When CH₃CNCH₃* + O* → CH₃NCCH₂* + OH* on Ru(101̄1) is calculated with harmonic transition-state theory on r2SCAN+rVV10//rev-vdW-DF2 (remark: the same calculation in rev-vdW-DF2 missed its lab check on barriers), the log10 of the forward rate constant in s⁻¹ (200 °C, per site at unit coverages) is 1.3, the log10 of the forward rate constant in s⁻¹ (300 °C, per site at unit coverages) is 3.3, the log10 of the forward rate constant in s⁻¹ (400 °C, per site at unit coverages) is 4.7 and the log10 of the backward rate constant in s⁻¹ (300 °C, per site at unit coverages) is 4.9.